First-principles data

CoNi4Si10 (C2/m), substitutional Ge impurity at the Si site (site 1 of 5), 1 out of 30; GGA-PBEsol; N(E) within ~0.4 eV of EF 0.237 states/eV per atom